First-principles data

Crystal, Symmetry, Case, Theory, Result
CuAl₃, R3̄m, "+1.5% equibiaxial strain in (112̄0), other strain components zero", PET-OMat-S (machine-learned potential), total energy per atom referenced to zero strain 4.384 meV/atom; direction-averaged in-plane stress σ_ip (positive for tension) 2.992 GPa
hcp Al, -, strained +1.5% in shear between [11̄00] and [112̄0], DFT-LDA, total energy per atom referenced to zero strain 0.144 meV/atom; σ_shear 0.318 GPa
3R-CuInO₂, -, "-3% strain along the [0001] axis, no transverse cell relaxation", DFT (PBE), total energy per atom referenced to zero strain 13.14 meV/atom; σ_uniaxial (tensile > 0) -9.707 GPa
Hg₂SeTe, P4̄m2, strained +1.8% in shear between [110] and [001], Stillinger-Weber (force field), total energy per atom referenced to zero strain 0.625 meV/atom; σ_shear 0.315 GPa
zinc blende GaAs, -, (110)-plane biaxial strain: +1.2%, GFN1-xTB (tight binding), total energy per atom referenced to zero strain 2.338 meV/atom; direction-averaged in-plane stress σ_ip (positive for tension) 1.294 GPa
InAlO₃, R3c, "+2% equibiaxial strain in (0001), other strain components zero", DFT-LDA, total energy per atom referenced to zero strain 13.21 meV/atom; direction-averaged in-plane stress σ_ip (positive for tension) 10.16 GPa
Ga₃AlN₄, Pm, strained +1.5% in shear between [010] and [001], MACE-MPA-0 (machine-learned potential), total energy per atom referenced to zero strain 0.825 meV/atom; σ_shear 1.545 GPa
TiNbN2, P4/mmm, -0.8% uniaxial strain along [001], DFT (PBE), total energy per atom referenced to zero strain 1.148 meV/atom; σ_uniaxial (tensile > 0) -4.679 GPa
WSeTe, -, "free-standing 2D crystal, biaxial in-plane strain ε = +4.5%", DFT (PBEsol), total energy per atom referenced to zero strain 49.67 meV/atom; mean in-plane 2D stress (positive = tensile) 4.939 N/m
Zr₂TiSiO₈, Cmmm, -1% axial strain in the [100] direction, DFT (PBE), total energy per atom referenced to zero strain 1.214 meV/atom; σ_uniaxial (tensile > 0) -3.463 GPa
wurtzite ZnTe, -, -3% axial strain in the [0001] direction, PET-OMat-S+D3(BJ) (machine-learned potential), total energy per atom referenced to zero strain 7.421 meV/atom; σ_uniaxial (tensile > 0) -2.800 GPa
Zn₃S₂Se, P3m1, "+3.6% equibiaxial strain in (0001), other strain components zero", DFT (PBEsol), total energy per atom referenced to zero strain 26.07 meV/atom; direction-averaged in-plane stress σ_ip (positive for tension) 5.429 GPa
Ba₂SnPbO₆, Fm3̄m, "+1.6% equibiaxial strain in (110), other strain components zero", CHGNet 0.3.0 (machine-learned potential), total energy per atom referenced to zero strain 6.033 meV/atom; direction-averaged in-plane stress σ_ip (positive for tension) 3.645 GPa
Mo₂Ru₂CP₃, P3m1, (0001)-plane biaxial strain: +1.5%, PET-MAD-S 1.6 (machine-learned potential), total energy per atom referenced to zero strain 5.153 meV/atom; direction-averaged in-plane stress σ_ip (positive for tension) 3.818 GPa
Co₃InSnS₂, R3̄m, (112̄0)-plane biaxial strain: -1.5%, DFT (PBE), total energy per atom referenced to zero strain 5.008 meV/atom; direction-averaged in-plane stress σ_ip (positive for tension) -3.295 GPa
Si-II, -, -1.2% axial strain in the [110] direction, PET-OMAD-S (machine-learned potential), total energy per atom referenced to zero strain 1.173 meV/atom; σ_uniaxial (tensile > 0) -2.053 GPa